DFT results

## AlN (P6_3mc, no. 186), recoil event initiated on the nitrogen sublattice, wurtzite phase, primary knock-on atom with 4 Al nearest neighbors, 192-atom simulation cell, T = 0 K, initial velocity along [-0.37 1 -0.63 0.32], 20° from the vector to a nearest neighbor, aimed 0.7 Å wide of the Al atom 1.8 Å ahead
r2SCAN molecular dynamics results
maximum kinetic energy of any atom other than the PKA at a recoil energy of 39.1 eV: 15.6 eV
maximum kinetic energy of any atom other than the PKA at a recoil energy of 42.8 eV: 16.9 eV